Computed values

K2ZrTaO6 (#225) was studied in SevenNet-l3i5 (machine-learned potential), where its Voigt–Reuss–Hill shear modulus equals 72.89 GPa, its VRH Young's modulus equals 189.5 GPa, its C11 equals 312.7 GPa, its C12 equals 80.16 GPa, its C44 equals 52.82 GPa and its ν_VRH equals 0.300.